Ba₂F₆Mg (space group #64) was studied in DFT-r2SCAN, where its shear elastic modulus equals 36.3 GPa and its Young's modulus of elasticity equals 92.7 GPa.

ordered Hf₀.₅Ti₀.₅O₂ (space group #13) was studied in DFT-r2SCAN, where its shear elastic modulus equals 86.1 GPa and its Young's modulus of elasticity equals 226 GPa.

sodium hafnate (Na₂HfO₃) (space group #12) was studied in DFT-r2SCAN, where its shear elastic modulus equals 62 GPa and its Young's modulus of elasticity equals 153 GPa.

manganese(IV) fluoride (MnF₄) (space group #122) was studied in r²SCAN+U, where its shear elastic modulus equals 3 GPa and its Young's modulus of elasticity equals 6 GPa.

trilithium niobate (Li₃NbO₄) (space group #31) was studied in DFT-r2SCAN, where its shear elastic modulus equals 30.6 GPa and its Young's modulus of elasticity equals 79.1 GPa.

FSmTe (space group #129) was studied in r²SCAN+rVV10, where its shear elastic modulus equals 44.3 GPa and its Young's modulus of elasticity equals 112 GPa.

Cl₆Kr₂NaTa (space group #225) was studied in r²SCAN+rVV10, where its shear elastic modulus equals 6.3 GPa and its Young's modulus of elasticity equals 16.6 GPa.

Ba₂FN (space group #166) was studied in r²SCAN+rVV10, where its shear elastic modulus equals 26.7 GPa and its Young's modulus of elasticity equals 69.1 GPa.

Rh2O3(II)-type gallia was studied in DFT-r2SCAN, where its shear elastic modulus equals 108 GPa and its Young's modulus of elasticity equals 281 GPa. As measured, Ga2O3 (β, C2/m) has a shear modulus of 88 GPa (single crystal) and a Young's modulus of 228 GPa (single crystal).

Within DFT-PBEsol, Cu₂Pd₅Pr (space group #139) is found to have a shear elastic modulus of 51 GPa and a Young's modulus of elasticity of 137 GPa.

Ho₂O₇ScTa (space group #74) was studied in DFT-r2SCAN, where its shear elastic modulus equals 104 GPa and its Young's modulus of elasticity equals 262 GPa.

B₂HfO₆Pb (space group #148) was studied in DFT-r2SCAN, where its shear elastic modulus equals 50 GPa and its Young's modulus of elasticity equals 130 GPa.